dried amorphous SiO2 with 1.4 × 10¹⁴ free OH/cm² and strained, exposed surface Si, reaction Mo(CO)6 → Mo(CO)5* + CO, 10 Pa gas pressure, 1.45 nm² cell; transition-state theory on ωB97M-V//r2SCAN+rVV10 (remark: r2SCAN+rVV10 missed its lab check on sticking probabilities; one patch of a glass that a learned potential made; the slab has a lower form); log10 of the net rate per site in s⁻¹ at 150 °C, ignoring competing reactions: -7.6; log10 of the net rate per site in s⁻¹ at 250 °C, ignoring competing reactions: -6.2; log10 of the net rate per site in s⁻¹ at 350 °C, ignoring competing reactions: -5.2; log10 of the net rate per site in s⁻¹ at 450 °C, ignoring competing reactions: -4.4
hydroxyl-covered (0001) face of alpha-Al2O3 bearing 15.3 bridged OH groups per square nanometre, Cl atom (bonded to Zn; accepting an H bond from O; one of 2 alike) of intact adsorbed ZnCl2, surface coverage 0.73 nm⁻²; PBEsol ΔSCF on r2SCAN+rVV10 geometries (remark: not checked against measurements); Cl 2p3/2 binding energy shift relative to Cl bonded to Zn in gas-phase ZnCl2: -3.61 eV
amorphous InGaZnO4 cooled from the melt at 270 K/ps, O atom (bonded to 2 In and 1 Zn; 3.90 Å from the defect) at interstitial H (charge -1; as a hydroxyl; nearest metals Zn at 2.6 Å, In at 2.6 Å, In at 2.7 Å, Ga at 3.0 Å and In at 3.4 Å); r²SCAN (remark: such values missed their lab check; a learned potential made the glass; metals trap two of the electrons, and in HSE06 such forms are almost never as stable as charge +1); ¹⁷O NMR quadrupolar coupling parameter C_Q: 4.91 MHz; EFG asymmetry parameter η: 0.38
rutile TiO2 with 2 Ti replaced by Al and 1 oxygen vacancy in a supercell of 8 formula units, lowest arrangement found, (100) film at 0% biaxial strain, space group Cm, the ideal rutile cell's axes; r2SCAN+rVV10 (remark: not checked against measurements); unit cell parameter a: 4.534 Å; b-axis lattice constant: 4.534 Å; lattice parameter c: 2.954 Å; V_cell/Z: 30.35 Å3; largest cell-angle deviation Δθ_max from 90°: 1.7 deg